Computed values

Crystal	Symmetry	Method	Calculated electronic band gap [eV]
orthorhombic CoCaSrH5	Imm2	DFT-HSE06	1.06
trigonal lithium hexafluorostannate	P-31m	DFT-PBE	5.06
tetragonal AlCd2KS4	I-42m	DFT-HSE06	2.34
hexagonal CdHgSrF6	P-62c	r²SCAN+rVV10	3.05